HSEsol predicts that a two-dimensional crystal of ordered ZrS₀.₅Se₁.₅ (Pmn2₁, no. 31) (2-layer-thick film) has a calculated lowest direct band-gap energy E_dir of 1.180 eV.

HSE gives a (11-20) slab of ordered In₀.₇₅Al₀.₂₅As (P3m1, no. 156) (t_film = 8.4 Å) a calculated lowest direct band-gap energy E_dir of 1.911 eV.

GGA-PBEsol gives a (100) slab of ordered In₀.₅Al₀.₅Sb (P-4m2, no. 115) (t_film = 11.2 Å) a calculated lowest direct band-gap energy E_dir of 0.846 eV.

r²SCAN predicts that a (010) slab of MgHgZnS₃ (Imm2, no. 44) (t_film = 6.0 Å) has a calculated lowest direct band-gap energy E_dir of 1.974 eV.

HSE gives the (11-20) surface of Pb2SnSeTe2 (P3m1) (11.1 Å film) a calculated lowest direct band-gap energy E_dir of 1.210 eV.

HSEsol predicts that a (100) slab of Ca₄GeS₅ (~9 Å thick, indexed on the ordered crystal's axes, outermost Ca replaced by Cd) has a calculated lowest direct band-gap energy E_dir of 2.636 eV.

GGA-PBEsol predicts that a (10-10) slab of Fr₃OI (P6₃/mmc, no. 194) (t_film = 14.1 Å) has a calculated lowest direct band-gap energy E_dir of 1.509 eV.

HSE gives MgCd₂S₂Se (Imm2, no. 44) a calculated lowest direct band-gap energy E_dir of 2.388 eV.

HSE06+D3 predicts that niobium oxydibromide (C2, no. 5) has a calculated lowest direct band-gap energy E_dir of 2.089 eV.

GGA-PBEsol gives a (010) slab of ordered Cd₀.₇₅Hg₀.₂₅Se₀.₂₅Te₀.₇₅ (Cm, no. 8) (t_film = 11.3 Å) a calculated lowest direct band-gap energy E_dir of 0.927 eV.

r²SCAN+D3(BJ) predicts that a (001) slab of NaSO₄ (P-1, no. 2) (t_film = 11.5 Å) has a calculated lowest direct band-gap energy E_dir of 4.625 eV.

r²SCAN predicts that InAl₂Sb₃ (C2, no. 5) has a calculated lowest direct band-gap energy E_dir of 1.291 eV.

WC predicts that a (100) slab of TlIn₄I₅ (Immm, no. 71) (t_film = 4.8 Å) has a calculated lowest direct band-gap energy E_dir of 2.723 eV.

HSE gives a (100) slab of In₆PSb₅ (C2, no. 5) (t_film = 6.8 Å) a calculated lowest direct band-gap energy E_dir of 0.823 eV.

LDA gives a two-dimensional crystal of ZrPtSe₄ (C2/m, no. 12) (number of layers: 1) a calculated lowest direct band-gap energy E_dir of 0.543 eV.

TPSS gives a (100) slab of Al₃PAs₂ (Cmc2₁, no. 36) (t_film = 11.9 Å) a calculated lowest direct band-gap energy E_dir of 1.788 eV.